When Ni2LaPC (space group Cmcm, no. 63) is calculated with PBEsol, the N(E) within ~0.2 eV of E_F is 0.787 states/eV per atom, the Hill shear modulus is 77.70 GPa, the Young's modulus (Voigt–Reuss–Hill average) is 198.4 GPa, the VRH Poisson's ratio is 0.277, the longitudinal acoustic velocity (polycrystalline average) is 5.889 km s⁻¹ and the speed of sound (shear waves, polycrystal) is 3.273 km s⁻¹.
When Al2Rh3Ba (space group P6/mmm, no. 191) is calculated with SOGGA, the N(E) within ~0.2 eV of E_F is 0.412 states/eV per atom.
We ran PBEsol on TaTi3C2N2 (space group I4/mmm) and found that its N(E) within ~0.2 eV of E_F is 0.345 states/eV per atom, its Hill shear modulus is 216.6 GPa, its Young's modulus (Voigt–Reuss–Hill average) is 524.6 GPa, its C11 is 663.7 GPa, its C12 is 119.7 GPa and its C13 is 124.5 GPa.
When Ni3Ir3CrV (space group P-6m2, no. 187) is calculated with LAK (remark: doubtful), the N(E) within ~0.2 eV of E_F is 0.779 states/eV per atom, the degree of spin polarisation around E_F is 34.75 % and the largest atomic spin magnetic moment is 2.664 μ_B.